First-principles data

[GGA-PBE] SnMnSrBaO₆ [P3m1]: enthalpy of formation = -2.12 eV/atom